DFT results

Ti3AgAl4 (P2/m)
functional: r2SCAN meta-GGA
a: 4.927 Å
lattice parameter b: 2.833 Å
c: 9.440 Å

AlNaPO4F (C2/c), silicon replacing phosphorus, substituted fraction x = 1/4
functional: HSE06 hybrid DFT
a: 6.475 Å
lattice parameter b: 8.321 Å
c: 6.947 Å
⟨d⟩ from the doped site to its 4 NNs: 1.622 Å
ΔV$_{atom}$/V$_{atom}$: 1.689 %

Sc$_{12}$ZnIn$_{3}$ (No. 123), magnesium-on-indium substitution (MgIn) (site 2 of 2), substitution level 1/6
functional: r2SCAN meta-GGA
a: 4.505 Å
c: 17.97 Å
⟨d⟩ from the doped site to its 12 NNs: 3.215 Å
ΔV$_{atom}$/V$_{atom}$: 0.538 %

Mg$_{3}$ScNi$_{4}$ (No. 123)
functional: r2SCAN meta-GGA
a: 3.099 Å
c: 11.85 Å
mass per unit volume: 5.146 g/cm3
mean nearest-neighbour (NN) spacing: 2.639 Å
shortest interatomic distance d$_{min}$: 2.624 Å